When an Al substitutional on Zn next to an In substitutional on Zn in zinc selenide (Cs-symmetric defect, net charge 0) is calculated with HSE06 at r2SCAN's lattice, the mean bond length d_Al–Se from the defect Al to its 3 nearest Se atoms (64-atom host supercell, 1×1×1 k-mesh) is 2.440 Å.